At the DFT-HSE06 level, a neutral missing Mo atom in NbMoPt₂Al₄ in No. 25 (32-atom supercell, referenced to the pure elements) (remark: doubtful: it includes the strain energy of another functional's geometry) shows a formation enthalpy of -0.73 eV.
According to DFT (LDA), a neutral missing In atom in InGa₃Al₄As₈ in No. 6 (64-atom supercell, referenced to the pure elements) (remark: doubtful: it includes the strain energy of another functional's geometry) has a formation enthalpy of 3.21 eV.
According to DFT-HSE06, a neutral La-on-Au antisite in LaAuOS in Cmme (32-atom cell, from the pure elements) (remark: doubtful: it includes the strain energy of another functional's geometry) has a formation enthalpy of -1.53 eV.
According to DFT-HSE06, a neutral Y-on-Al antisite in Y3IrPd2Al3 in P31m (27-atom cell, from the pure elements) (remark: doubtful: it includes the strain energy of another functional's geometry) has a formation enthalpy of 1.28 eV.
At the DFT-HSE06 level, a neutral missing C atom in Ti₃ZnCN in No. 164 (48-atom supercell, referenced to the pure elements) (remark: doubtful: it includes the strain energy of another functional's geometry) shows a formation enthalpy of 2.73 eV.
At the MACE-MPA-0 (machine-learned potential) level, a neutral missing H atom (10-fold site) in NaCaLuH₆ in No. 174 (27-atom supercell, referenced to the pure elements) shows a formation enthalpy of 1.23 eV.
At the DFT-r2SCAN level, a neutral Sc antisite on the Se site (next to 4 Sc and 2 Y) in YScSe₂ in No. 123 (32-atom supercell, referenced to the pure elements) (remark: doubtful) shows a formation enthalpy of 5.40 eV.
At the DFT-PBEsol level, a neutral Al antisite on the Zr site in ZrIrCuAl in No. 216 (32-atom supercell, referenced to the pure elements) shows a formation enthalpy of 0.33 eV.
According to r²SCAN+SOC, a neutral Pt interstitial in LaPt4Ge12 in Im-3 (34-atom cell, from the pure elements) (remark: doubtful: it includes the strain energy of another functional's geometry) has a formation enthalpy of 0.19 eV.
At the PET-OMat-S (machine-learned potential) level, a neutral Co antisite on the Cu site (next to 4 Co and 8 Cu) in CoAgCu₆ in No. 123 (32-atom supercell, referenced to the pure elements) shows a formation enthalpy of 0.10 eV.
According to r²SCAN+SOC, neutral H in an interstitial position in TaMo₁₅ in No. 221 (supercell of 32 atoms, under tantalum-rich conditions) (remark: doubtful: it includes the strain energy of another functional's geometry) has a formation enthalpy of 0.55 eV.
According to DFT-PBEsol, a neutral Co-on-Ac antisite in Ac2CoSnO6 in C2/m (30-atom cell, from the pure elements) (remark: not the ground state) has a formation enthalpy of 7.70 eV.
According to BEEF-vdW, a neutral Ti vacancy (next to 8 Al and 4 Ti) in Ti3AgAl4 in P2/m (32-atom cell, from the pure elements) (remark: doubtful: it includes the strain energy of another functional's geometry) has a formation enthalpy of 1.82 eV.
According to r²SCAN+rVV10, a neutral La vacancy in LaAl3Si in I4mm (25-atom cell, from the pure elements) (remark: doubtful: it includes the strain energy of another functional's geometry) has a formation enthalpy of 3.39 eV.
At the MS-PBEl level, neutral B in an interstitial position in Zr₅Rh₂Pt in No. 69 (32-atom supercell, referenced to the pure elements) (remark: doubtful: it includes the strain energy of another functional's geometry) shows a formation enthalpy of -0.11 eV.
At the r²SCAN+D3(BJ) level, a neutral Si vacancy (site 3 of 4) in W3Ti5Si8 in Pmm2 (32-atom cell, from the pure elements) shows a formation enthalpy of 2.78 eV.
According to r²SCAN+SOC, a neutral Nb antisite on the Mo site in TaNb₆MoC₄ in No. 156 (48-atom supercell, referenced to the pure elements) (remark: doubtful: it includes the strain energy of another functional's geometry) has a formation enthalpy of -0.64 eV.
At the DFT-r2SCAN level, a neutral missing Cu atom in Rh₃CuAl₄ in No. 47 (32-atom supercell, referenced to the pure elements) shows a formation enthalpy of 0.40 eV.
At the DFT-PBEsol level, a neutral Cu vacancy (site 1 of 2) in AuCu6Ga in P-6m2 (24-atom cell, from the pure elements) shows a formation enthalpy of 0.97 eV.
According to DFT-HSE06, a neutral missing Sc atom (next to 2 Sc, 2 Si and 10 Zn) in Sc₂Zn₃Si in No. 69 (36-atom supercell, referenced to the pure elements) (remark: doubtful: it includes the strain energy of another functional's geometry) has a formation enthalpy of 2.67 eV.
According to PET-OMAD-S (machine-learned potential), a neutral missing Sb atom (5-fold site) in Ba₂Cu₄SnSb₃ in No. 115 (30-atom supercell, referenced to the pure elements) has a formation enthalpy of 2.58 eV.
According to DFT-PBEsol, a neutral In vacancy (site 1 of 3) in In5GaSb6 in P1 (36-atom cell, from the pure elements) (remark: doubtful) has a formation enthalpy of 2.00 eV.
At the PET-OMat-S (machine-learned potential) level, a neutral missing Pt atom (site 3 of 4) in MoPt₉In₂ in No. 123 (24-atom supercell, referenced to the pure elements) shows a formation enthalpy of 1.08 eV.
According to optB88-vdW, neutral H in an interstitial position in YSb₄Te₇ in No. 164 (36-atom supercell, referenced to the pure elements) (remark: doubtful: it includes the strain energy of another functional's geometry) has a formation enthalpy of 0.24 eV.